{"compound": "Cu5In", "space_group": "#189", "system": "cadmium replacing indium (Cd(In)), 1 in 6", "method": "r²SCAN", "remark": "doubtful", "energy of substitution [eV]": 0.17}